- the reaction Ru(PhEt)(chd)* → Ru(chd)* + PhEt* on Ru(10-15) precovered with 5.9 NH per nm², 1.69 nm² cell, PhEt: ethylbenzene, chd: 1,3-cyclohexadiene: rev-vdW-DF2 (remark: this method missed its lab check on clean surfaces' barriers; a bond is so stretched that an adsorbate may be little more than its pieces; the layer rearranges into a higher form than its reference, and a lower one may exist; an adsorbate's ring lies on the surface, and has nearly left its metal; it may split as it lands; the search may have missed a lower arrangement of the layer) activation energy from the adsorbed reactant 0.43 eV
- atomic H adsorbed on Si-terminated NbSi2(10-12) precovered with 9.8 Si per nm², 1.53 nm² cell: rev-vdW-DF2 d(H_ads–Si_surf), shortest 1.50 Å
- aluminum (100) (clean starting surface, added fluorine coverage 25.1 nm⁻²), recoil ejection of F from the surface, kick along the outward normal to the F atom, which has 2 F-Al bonds to the surface and is outermost, 1.27 nm² cell at 0 K, one trajectory after a recoil of 9.64 eV: r²SCAN molecular dynamics (remark: the fragment may still share charge with the slab where its flight was stopped) restoring force on the fluorine atom at t = 5.58 fs 4.13 eV/Å, restoring force on the fluorine atom at t = 11.89 fs 3.91 eV/Å, restoring force on the fluorine atom at t = 18.01 fs 3.04 eV/Å, restoring force on the fluorine atom at t = 26.65 fs 2.00 eV/Å, restoring force on the fluorine atom at t = 36.89 fs 0.11 eV/Å
- gaseous MoCpMe2, name: (cyclopentadienyl)dimethylmolybdenum: G0W0@ωB97X-D3(BJ)//ωB97X-D3(BJ) (remark: not checked against measurements; a ground state's spin is unsure) vertical ionization energy from occupied level 13 (counted from the HOMO, degenerate levels as one) 13.3 eV, vertical ionization energy from occupied level 14 (counted from the HOMO, degenerate levels as one) 13.7 eV, vertical ionization energy from occupied level 15 (counted from the HOMO, degenerate levels as one) 13.8 eV, vertical ionization energy from occupied level 16 (counted from the HOMO, degenerate levels as one) 14.3 eV, vertical ionization energy from occupied level 17 (counted from the HOMO, degenerate levels as one) 18.1 eV, vertical ionization energy from occupied level 18 (counted from the HOMO, degenerate levels as one) 18.5 eV
- amorphous GaZnO_x (Ga/Zn = 1/5), Zn atom (bonded to 4 O; 3.84 Å from the defect) at interstitial H (charge -1; as a hydroxyl; nearest metals Zn at 2.4 Å, Zn at 2.5 Å, Zn at 2.5 Å, Zn at 2.8 Å and Zn at 3.1 Å): LAK on r²SCAN geometries (remark: such values missed their lab check; a learned potential made the glass; it may ionize in a larger cell; metals trap two of the electrons, and in HSE06 such forms are almost never as stable as charge +1) nuclear quadrupole coupling constant C_Q of ⁶⁷Zn 31.9 MHz
- monoclinic ZrO2 in P21/c, Te on O's site, charge +1, spin 1/2, on the O site with 3 Zr at a mean 2.09 Å, about C1 symmetry, nucleus: O with 3 Zr at 2.11 to 2.37 Å and 1 Te at 2.40 Å, 2.4 Å from the atom with the most spin: DD-PBE0 on HSE06 geometries (remark: this charge is never the stable one) ¹⁷O A<sub>iso</sub> -56.6 MHz, anisotropic ¹⁷O hyperfine coupling constant b (A∥ = a + 2b) -25.2 MHz, C<sub>Q</sub>(¹⁷O) 1.96 MHz, ∫(ρ↑ − ρ↓) dV over the atom's Voronoi cell 0.156 electrons
- Cl adsorbed on clean Ir(100), coverage 0.9 nm⁻², reaction HCl(g) → Cl(surface) + 1/2 H2(g), 1.18 nm² cell: RPBE//r²SCAN+rVV10 (remark: r2SCAN+rVV10 missed its lab check) integral reaction energy at this coverage, averaged from zero coverage -0.71 eV
- hafnium oxide in Pca2<sub>1</sub>, C–Ta defect pair (C<sub>O</sub>–Ta<sub>Hf</sub>), in its lowest form at each charge: hybrid DFT (HSE06) (remark: not checked against measurements) relaxation volume of the defect with charge -3, electron chemical potential at the VBM 10.4 Å3, V<sub>rel</sub> (q = -3, E<sub>F</sub> = CBM) 6.2 Å3, change in formation energy per unit tensile biaxial strain in the (001) plane for charge state -3 with the Fermi level at the valence band maximum -118 meV/%, dE_f/dε (uniaxial stress ∥ [100], tensile ε > 0, q = -3, E<sub>F</sub> = E<sub>VBM</sub>) -9 meV/%
- silicon, Ge–Te defect pair (Ge<sub>Si</sub>–Te<sub>Si</sub>), charge +1, spin 1/2, about C3v symmetry, nucleus: Ge with 3 Si at 2.37 to 2.38 Å and 1 Te at 2.73 Å, part of the defect and with the most spin: r²SCAN on HSE06 geometries (remark: probably depends on the cell's size; sensitive to the k-mesh) ∫(ρ↑ − ρ↓) dV over the atom's Voronoi cell 0.089 electrons
- α-cristobalite SiO2(101) with 4.9 single silanols per nm², band of the bend of OH bonded to Si (mixed with the Si-O stretch of OH bonded to Si; one mode per cell) at the reacting site after the step O-H* + Hf(MeCp)2Me(OMe) → O-Hf(MeCp)2Me* + MeOH, 1.6 nm² cell: r²SCAN+rVV10 (remark: such values missed their lab check in r2SCAN+rVV10; the product may have lower forms) harmonic vibrational frequency 888 cm⁻¹
- amorphous In-Zn oxide (In:Zn = 1:5), O atom (bonded to 1 In and 3 Zn; 3.56 Å from the defect) at an O vacancy (charge +2; the missing O was bonded to 3 In and 1 Zn; nearest metals In at 2.3 Å, In at 2.4 Å, In at 2.7 Å, Zn at 2.8 Å and Zn at 3.2 Å): DFT (r2SCAN) (remark: not checked against measurements; a learned potential made the glass; without the cell's charged background, about 0.2 eV higher per unit of positive charge; with the core hole its sign may differ) O 1s binding energy shift in the initial-state approximation, relative to the O mean in the pristine film 0.98 eV, defect-induced initial-state shift in the O 1s binding energy of the same atom 0.23 eV
- amorphous InGaO_x (In/Ga = 1/1), Ga atom (bonded to 5 O; 3.34 Å from the defect) at interstitial H (charge -1; as a hydroxyl; nearest metals Ga at 2.3 Å, Ga at 2.5 Å, In at 2.6 Å, Ga at 2.6 Å and In at 2.9 Å): DFT (r2SCAN) (remark: such values missed their lab check; a learned potential made the glass; metals trap two of the electrons, and in HSE06 such forms are almost never as stable as charge +1; includes a lasting rearrangement of the glass) C_Q(⁷¹Ga) -24.5 MHz, asymmetry parameter η of the electric field gradient tensor 0.79
- zinc-blende ZnS(110), with one H2S for each top Zn, a third of them split into SH and H, band of the symmetric S-H stretch of hydrogen-bonded SH2 bonded to Zn (one mode per cell) at the reacting site after the step S-H* + MoO2Cl2 → S-MoO2Cl* + HCl, 1.2 nm² cell: rev-vdW-DF2 (remark: not checked against measurements; the product may have lower forms) infrared intensity I<sub>⊥</sub> (per cell, field perpendicular to the surface plane) 7.1 km/mol
- CoH(PF<sub>3</sub>)<sub>4</sub> on Si-terminated CoSi<sub>2</sub>(111) with 6.1 preadsorbed Si atoms per nm², 1.49 nm² cell: rev-vdW-DF2 maximum Co-P bond length within the adsorbate 2.07 Å, maximum F-P bond length within the adsorbate 1.58 Å, d(Co–H) in the adsorbate 1.50 Å
- aqueous scission of the scandium–nitrogen bond in Sc(OH)<sub>2</sub>(H<sub>2</sub>O)-NHSc(OH)<sub>2</sub>(H<sub>2</sub>O) (a molecular model for ScN) by HF in the presence of H<sub>3</sub>O⁺, 3 further explicit waters, etchant at 1 mol/L, its parts already together, a path on which the metal first binds the new group: ωB97M-V/SMD//B3LYP-D4 (remark: this method missed its lab check; the metal has fewer neighbors than in many solids, so may react far more easily than its film; the metal may hold too few waters; ωB97M-V's barriers on metals are below measured ones; forms with a further bridge, which can be much lower, were left out) gas-phase electronic component of the free-energy barrier at 25 °C 79.3 kJ/mol, implicit-solvent correction to the activation free energy at 25 °C -16.8 kJ/mol, zero-point energy contribution to the Gibbs free energy of activation at 25 °C -10.6 kJ/mol, finite-temperature enthalpy correction to the Gibbs free energy barrier (without ZPVE) at 25 °C -2.9 kJ/mol, entropy term (-TΔS) of the free energy barrier at 25 °C 4.9 kJ/mol
- GaSb in F-43m, Cu on Ga's site at the Ga core of the 30° Shockley partial, Burgers vector 1/6⟨112⟩, line along ⟨110⟩, glide plane (111), core structure: glide set, with its core atoms paired along the line, one defect per 17.3 Å of line: dielectric-dependent r²SCAN hybrid on r²SCAN geometries (remark: the same calculation in r2SCAN missed its lab check in Si; an electronic state is unsure) defect–dislocation binding energy at midgap E<sub>F</sub>, q = 0 at the core and q = -2 in the bulk, positive for attraction 0.13 eV
- sapphire (alumina), Mo incorporated on the Al sublattice (Mo<sub>Al</sub>), net spin 2 μB at charge +1 and 3 μB at charge 0: DD-r²SCAN (remark: such values missed their lab check) vertical optical emission energy, conduction band to defect, charge +1 before capture 4.74 eV, vertical excitation energy from the defect level to the CBM, initial charge state 0 7.08 eV, classical (Franck-Condon) emission energy for radiative hole capture at charge 0 3.07 eV, vertical optical transition energy for hole ionization at q = +1 5.40 eV
- β-Si3N4(0001) with 6.0 NH2 and 6.0 NH per nm², reaction N-H* + In(acac)3 → N-In(acac)2* + Hacac (first ligand exchange), 1.50 nm² cell: HSE06-D3(BJ)//r²SCAN+rVV10 (remark: not checked against measurements) initial-state adsorption energy ΔE<sub>ads</sub> (negative if energetically favourable) -1.38 eV, final-state energy with the by-product desorbed, referenced to the isolated reactants 0.25 eV, overall reaction energy at the most favourable site found (isolated reactants → isolated products) -0.08 eV, reaction energy from isolated reactants to adsorbed products (before desorption) -0.32 eV, energy of desorption of the volatile reaction product 0.57 eV
- rock-salt Al<sub>0.75</sub>Sc<sub>0.25</sub>N co-doped with 8.33 at.% Ca and 8.33 at.% Ti (cation basis), stress-free, one quasi-random Al28Sc12Ti4Ca4N48 cell: DFT (r2SCAN) (remark: not checked against measurements) a 4.278 Å
- cubic Y2O3 in Ia-3, N on O's site next to N on O's site, charge +4, C1 symmetry, local vibrational mode: the only one, mainly a stretch of N-N: DFT (r2SCAN) (remark: its lab check passed, but had no case like this) ¹⁴N → ¹⁵N isotope shift of the harmonic frequency with both defect N atoms substituted -73.1 cm⁻¹
- polar orthorhombic (Pca21) HfO2 with Ca on 6.25% of the cation sites and Nb on 12.5% of the cation sites, stress-free, one quasi-random Hf26Nb4Ca2O64 cell, uniform polarization reversal through the tetragonal structure: r²SCAN+rVV10 (remark: this method missed its lab check; the tetragonal structure is distorted; real films switch at far lower fields) intrinsic coercive field for forward switching, from the steepest slope of the energy path 15.0 MV/cm, ideal coercive field from the steepest point of the switching energy profile, backward 11.9 MV/cm
- amorphous InGaO_x (In/Ga = 1/2), Ga atom (bonded to 6 O; 2.52 Å from the defect) at interstitial H (charge +1; as a hydroxyl; nearest metals Ga at 2.4 Å, Ga at 2.5 Å, In at 3.0 Å, Ga at 3.2 Å and Ga at 3.3 Å): LAK on r²SCAN geometries (remark: such values missed their lab check; a learned potential made the glass; includes a lasting rearrangement of the glass) C_Q(⁷¹Ga) 12.4 MHz
- an O vacancy with added 2 H near the interface of HfO2/SiO2 on Si(001) (model 2), 0.0 Å into the Si from interface 1, the upper (001) face of Si against SiO2: DFT (r2SCAN) (remark: one site in one model; shallow levels aren't counted) charge state of lowest formation energy over the whole Si band gap 0.00 e
- Al(N(CH3)2)Cp adsorbed on Al-terminated NiAl(100): optB88-vdW//rev-vdW-DF2 (remark: the same calculation in rev-vdW-DF2 missed its lab check; an adsorbate's ring lies on the surface, and has nearly left its metal) reaction energy to form it from solid aluminum and gaseous CH<sub>4</sub>, NH<sub>3</sub> and H<sub>2</sub> 4.10 eV
- surface reaction HCOOH(ad) → COOH(ad) + H(ad) on ethylbenzene-modified Mo(321) (1.2 molecules nm⁻²), 1.67 nm² cell, PhEt: ethylbenzene: harmonic transition-state theory on r²SCAN+rVV10//rev-vdW-DF2 (remark: the same calculation in rev-vdW-DF2 missed its lab check on clean surfaces' barriers) log10 k<sub>f</sub>(200 °C) in s⁻¹ 9.8, log10 k<sub>f</sub>(300 °C) in s⁻¹ 10.3, log10 k<sub>f</sub>(400 °C) in s⁻¹ 10.7, log10(k<sub>rev</sub>/s⁻¹) at 300 °C, per site at unit coverages 3.2
- wurtzite GaN in P63mc, F on N's site next to Mg on Ga's site, charge 0, spin 1/2, about C1 symmetry, nucleus: Ga with 4 N at 1.94 to 1.95 Å, 3.14 Å from the atom with the most spin: PBEsol on HSE06 geometries (remark: this charge is never the stable one; the isotropic part lacks core polarization) isotropic hyperfine parameter a(⁶⁹Ga) 84.4 MHz, anisotropic part (A∥ − a<sub>iso</sub>)/2 of the ⁶⁹Ga hyperfine interaction 3.18 MHz
- gas-phase dissociation RhCp(CO)(NCMe)⁻ (rearranged) → Rh(CO)(NCMe)⁻ (rearranged) + Cp, NCMe: acetonitrile: ωB97M-V//ωB97X-D3(BJ) (remark: not checked against measurements; the ion may have a lower form) E<sub>diss</sub> at 0 K 2.07 eV
- B–O bond scission by H<sub>3</sub>PO<sub>4</sub>(aq) in the B(OH)<sub>2</sub>-OSi(OH)<sub>3</sub> cluster model of borosilicate glass, 1 further explicit water, etchant at 1 mol/L, associative path: ωB97M-V/C-PCM//B3LYP-D4 (remark: this method missed its lab check; the change with temperature is unreliable) log10 of the per-bond transition state theory rate in s⁻¹ at 80 °C in 1 M etchant 3.2, log10 of the per-bond transition state theory rate in s⁻¹ at 160 °C in 1 M etchant 3.0
- Cl<sub>2</sub> adsorbate on the clean (100) surface of copper, coverage 0.99 per nm², reacted: split into 2 × Cl (on Cu), 1 Cl-Cl bond opened: RPBE (remark: the same calculation in r2SCAN+rVV10 missed its lab check) reactive chemisorption energy, gas-phase reference (negative = exothermic) -3.57 eV
- clean W(110), surface W atom (bonded to 10 W, and to Ru of the adsorbate; level with the adsorbate-free surface's top heavy atom; one of 2 alike) beside intact adsorbed RuCp2, coverage 0.88 per nm²: PBEsol ΔSCF on r²SCAN+rVV10 geometries (remark: its lab check passed, but had no case like this; partly dissociated, with a bond stretched by over 18%) W 4f7/2 binding energy (referenced to the Fermi level, calibrated to one measured line) 31.26 eV, W 4f7/2 binding energy shift relative to the substrate peak -0.13 eV
- clean (010)-oriented NiSi surface (Pnma convention, b shorter than a and c), I atom (bonded to H, and to Ni of the surface) of intact adsorbed HI, coverage 0.89 per nm²: r²SCAN ΔSCF on r²SCAN+rVV10 geometries (remark: not checked against measurements; the thin slab distorts; the surface is metastable, as it has a lower form; at best metastable, as a reacted form is lower) I 3d5/2 BE shift (after adding the work function of the surface without adsorbates, reference: I attached to H in HI vapor) -1.94 eV, I 3d5/2 BE shift, initial-state part (adsorbate-free surface WF added, reference: I bonded to H in gas-phase HI) 1.17 eV, electronic relaxation part of the work-function-corrected iodine 3d5/2 XPS shift vs. I attached to H in HI vapour (Φ of the adsorbate-free surface added) -3.11 eV
- gas-phase adduct of Ti(CH<sub>3</sub>O)<sub>2</sub>I<sub>2</sub> with CH<sub>3</sub>OH preceding protonolysis to Ti(CH<sub>3</sub>O)<sub>3</sub>I and HI, singlet: PW6B95-D3(BJ)//ωB97X-D3(BJ) (remark: not checked against measurements) relative enthalpy at 298 K (vs. separated reactants) -53.2 kJ/mol